| formula | case | method | remark | min. Al-O bond distance [Å] | distance from Al to its farthest bonded O neighbor [Å] | distance from surface Al to the bonded N atom of the adsorbate [Å] |
|---|---|---|---|---|---|---|
| amorphous Al₂O₃ bearing 7.2 OH groups per square nanometer | surface Al atom (bonded to 5 O, and to N of the adsorbate; 1.9 Å below the adsorbate-free surface's top heavy atom) beside intact adsorbed NH3, adsorbate coverage of 0.90 per nm² | r²SCAN+rVV10 | one small patch, and a learned potential made the glass; the surface is metastable, as it has a lower form | 1.83 | 2.09 | 2.04 |